Computed values

| Formula | Symmetry | System | Theory | Remark | Result | expt. |
|---|---|---|---|---|---|---|
| SrGeTeO$_{6}$ | P312 | - | evGW0@r2SCAN | - | calculated lowest direct bandgap 6.541 eV | - |
| HgGeSb$_{2}$ | R$\bar{3}$m | - | r2SCAN | - | ρ 8.436 g/cm3; mean nearest-neighbour (NN) spacing 2.902 Å; unit-cell edge length a 4.092 Å; c-axis length 21.04 Å; mean distance between the mercury site and the 6 closest atoms 3.029 Å | - |
| Ti$_{3}$Cu$_{4}$ | I4/mmm | +1% strain along [001], no Poisson relaxation | MACE-MPA-0 (machine-learned potential) | - | E$_{strain}$ 0.919 meV per atom; axial stress under uniaxial loading (tensile positive) 2.044 GPa | - |
| InScMo$_{2}$O$_{8}$ | P$\bar{3}$m1 | - | LDA | - | direction-averaged hole mass m$_{h}$ (harmonic mean) 1.375 m₀ | - |
| Ag$_{2}$CdSnSe$_{4}$ | I$\bar{4}$2m | - | r2SCAN+rVV10 | - | average volume per atom 27.5 Å³/atom | - |
| TiRu$_{2}$In | Fm$\bar{3}$m | - | r2SCAN | - | formation energy from the elements -0.43 eV per atom | - |
| chalcopyrite CdSnAs$_{2}$ | - | +2% strain applied along the [110] axis | PET-OMAD-S+D3(BJ) (machine-learned potential) | - | E$_{strain}$ 2.172 meV per atom; axial stress under uniaxial loading (tensile positive) 1.284 GPa | - |
| hexagonal diamond Sn | P6$_{3}$/mmc | (0001) plane strained biaxially by -0.5% | GFN1-xTB (tight binding) | without LO-TO splitting | highest-frequency Γ mode without LO–TO splitting 226 cm^-1 | Sn (β-Sn, I41/amd): highest zone-centre phonon = 126.6 cm⁻¹ (Γ5 mode, zero-pressure value of fit to pressure data, Raman spectroscopy) |
| SrCa3Cd2O6 | C2 | - | PBEsol | doubtful | direction-averaged hole mass m$_{h}$ (harmonic mean) 1.581 m₀ | - |
| Li$_{3}$AgAu$_{2}$At$_{6}$ | P31m | - | HISS+SOC | doubtful: it includes the strain energy of another functional's geometry | enthalpy of mixing ΔH$_{mix}$ from the P3m1 end members LiAgAt$_{2}$ and LiAuAt$_{2}$ 0.618 meV per atom | - |
| ordered CaS$_{0.5}$Te$_{0.5}$ | R3m | - | PET-OMat-S (machine-learned potential) | - | isotropic average of the lattice thermal conductivity tensor at 300 K 2.967 W m⁻¹ K⁻¹; phonon thermal conductivity perpendicular to the c-axis at 300 K 3.134 W m⁻¹ K⁻¹; κ$_{L}$,c(300 K) 2.633 W m⁻¹ K⁻¹; Tr(κ$_{L}$)/3 at 300 K with zero isotopic mass variance 3.023 W m⁻¹ K⁻¹ | - |
| LiBa$_{2}$AgP$_{2}$ | P$\bar{6}$m2 | - | r2SCAN | - | electron effective mass m* 0.48 m₀ | - |
| MgRuGa | Cmcm | - | HSEsol | - | N(E) within ~0.2 eV of E$_{F}$ 0.250 states/eV per atom | - |
| rock-salt BaO | Fm-3m | +1.5% shear strain between [001] and [110] | LDA | - | E$_{strain}$ 0.507 meV per atom; stress in shear 0.531 GPa | - |
| Li2AcBSe3S | Cm | - | PBEsol | without LO-TO splitting | highest-frequency Γ mode without LO–TO splitting 635 cm^-1 | - |
| Ca$_{3}$ZnO$_{4}$ | I4/mmm | - | MACE-MPA-0 (machine-learned potential) | - | elastic stiffness coefficient c$_{44}$ 70.95 GPa; ν$_{VRH}$ 0.244; longitudinal acoustic velocity (polycrystalline average) 7.106 km s⁻¹; transverse sound velocity v$_{t}$ of the polycrystalline aggregate 4.133 km s⁻¹; Θ$_{D}$ (elastic) 578.9 K | - |